First-principles data

N substituting for O in amorphous HfO2 sandwiched between W(110) electrodes, 1.1 Å from the electrode's outer plane at interface 1, at a site bonded to 1 Hf + 3 W, 8.8×10¹³ per cm² / HSE (remark: one site in one model; only its sign was checked against measurements) / change in the barrier to electrons at the gate electrode (positive when the effective work function goes up) 0.09 eV
thermal ALD process for Al3Sc with ScBr3 as the first precursor and AlH(CH3)2 as the second reactant on Al- and Sc-co-terminated Al3Sc(111), doses: 10 Pa for 2 s then 100 Pa for 10 s, with 5 s purges / a mean-field microkinetic model on optB88-vdW//rev-vdW-DF2 (worse than guessing on published processes) (remark: this model missed its lab check; saturation is unsure, as dense layers rebuild the surface; no growth of Al3Sc, with solid Al4C3 favoured; that may be false, as this functional puts deposition too far uphill; the co-reactant alone keeps depositing its own metal; not yet steady) / net Al deposition per ALD cycle at 100 °C 0.67 atoms/nm² / net Sc deposition per ALD cycle at 100 °C 0.00 atoms/nm²
the reaction BHOC(CF3)(CHC(CF3)(O))* → hfac* + BH* on Ir(211), hfac: hexafluoroacetylacetonate / harmonic transition-state theory on rev-vdW-DF2 (remark: this method missed its lab check on barriers) / decadic logarithm of the forward rate coefficient in s⁻¹ at 200 °C 3.8 / decadic logarithm of the forward rate coefficient in s⁻¹ at 300 °C 5.4 / decadic logarithm of the forward rate coefficient in s⁻¹ at 400 °C 6.6 / base-10 logarithm of the per-site reverse rate constant in s⁻¹ at 300 °C and unit coverages 1.6
SiH4* → SiH3* + H* on Mo(110) already carrying 4.5 × 10¹⁴ N(CH3)2/cm², 1.12 nm² cell / harmonic transition-state theory on r2SCAN+rVV10//rev-vdW-DF2 (remark: the same calculation in rev-vdW-DF2 missed its lab check on clean surfaces' barriers; the layer rearranges into a higher form than its reference, and a lower one may exist) / base-10 logarithm of the per-site reverse rate constant in s⁻¹ at 300 °C and unit coverages 0.6 / decadic logarithm of the reactive sticking coefficient at 300 °C in the absence of blocking by the layer 0.0
clean (100)-oriented TiN surface, reaction [C4H9S]* + MoF6 → F* + [C4H9S]MoF5* at a full inhibitor layer of butanethiol (bound by BuSH → C4H9S* + ½ H2; 5.6 per nm²), 1.78 nm² cell / optB88-vdW//r2SCAN+rVV10 (remark: not checked against measurements; from a constrained structure, not a true saddle; the reference layer relaxed to a lower form; the top may be a constrained point on the way into the layer) / transition-state level, with the zero of energy at the separated reactants 0.91 eV
substitutional defect Re_Pt in an unsupported 1T-PtSe2 sheet one monolayer thick / dielectric-dependent range-separated hybrid r2SCAN (remark: such values missed their lab check) / transition level ε(0/+) measured from the VBM 0.34 eV / transition level ε(0/+) measured down from the CBM 2.13 eV / Fermi-level position of the +1/0 charge-state transition, with the vacuum level as zero -6.10 eV / transition level ε(-/0) measured from the VBM 2.20 eV / transition level ε(-/0) measured down from the CBM 0.27 eV / Fermi-level position of the 0/-1 charge-state transition, with the vacuum level as zero -4.24 eV
rock salt Al0.83Sc0.17N with In on 8.33% of the cation sites, stress-free, one quasi-random Al36Sc8In4N48 cell / r²SCAN (remark: not checked against measurements) / a 4.192 Å
α-cristobalite SiO2(101) with 4.9 single silanols per nm², C atom (in C4H15HfN2O3Si; bonded to 3 H and N; C-N 1.45 Å) of the adsorbed product of the step Hf-O-H* + SiH(NMe2)3 → Hf-O-SiH(NMe2)2* + HNMe2 (earlier: HfCl4 binds at O-H and loses Cl as HCl, then H2O replaces the grafted group's Cl with OH, releasing HCl (three times)), coverage 0.61 per nm² / r2SCAN+rVV10 (remark: the product may have lower forms) / length of the shortest carbon–hydrogen bond 1.09 Å / d_max(C–H) 1.10 Å / vertical distance above the highest heavy atom of the adsorbate-free surface 1.2 Å